[r2SCAN meta-GGA] Pd₆ZnIn₅ (010) (C2/m, No. 12), t_film = 13.7 Å (remark: doubtful: the k-mesh, or the interpolation on it, may be too coarse): mean density of states in a window of roughly ±0.2 eV centred on EF = 0.388 states/eV per atom
[HSE06 hybrid DFT] wolframite-type InVO4 (P2/c): theoretical largest spacing between adjacent energy levels near the Fermi level = 3.126 eV, theoretical E_gap (HOMO-LUMO) = 3.126 eV
[r2SCAN meta-GGA] Sr2Rh4ZnSn3 (P-4m2), neutral Zn-on-Sn antisite (4-fold site), 30-atom cell: mean density of states in a window of roughly ±0.4 eV centred on EF = 0.424 states/eV per atom
[PBEsol+D3] SrGaAlSe₄ (101) (P4/nbm, No. 125), t_film = 7.2 Å: EA = 3.49 eV
[r2SCAN meta-GGA] LaScNi₂Sn₂ (C2/m, No. 12), neutral nickel vacancy, 24 atoms/cell: mean outward displacement of first-shell atoms from the defect site = 0.010 Å, largest displacement magnitude among host-lattice atoms = 0.090 Å
[rev-vdW-DF2] ordered AlAs₀.₅Sb₀.₅ (P3m1, No. 156), neutral antimony vacancy (site 1 of 2), 32-atom host supercell, chemical potentials taken from the elemental phases (remark: doubtful: it includes the strain energy of another functional's geometry): E_f = 2.98 eV
[DFT (PBEsol)] RbCl₂F (Cm, No. 8): lattice constant a = 8.349 Å, b lattice parameter = 4.612 Å, cell length c = 6.714 Å
[r2SCAN meta-GGA] Ti₅Se₄ (101) (I4/m, No. 87), t_film = 9.7 Å: mean density of states in a window of roughly ±0.2 eV centred on EF = 0.866 states/eV per atom